DFT results

diamond cubic Si (Fd-3m), Sb on Si's site next to interstitial Si, net spin 1 μB at charge 0 and 0 μB at charge -1 by DFT (r2SCAN) (remark: it has rearranged away from the named sites; such values missed their lab check) => relaxation energy (charge 0, from the geometry of charge -1) 0.03 eV, Huang Rhys factor (charge 0, from the geometry of charge -1) 1.9, effective phonon energy (charge 0, along the 0/-1 configuration coordinate) 18 meV, relaxation energy (charge -1, from the geometry of charge 0) 0.03 eV, Huang Rhys factor (charge -1, from the geometry of charge 0) 1.9, effective phonon energy (charge -1, along the 0/-1 configuration coordinate) 18 meV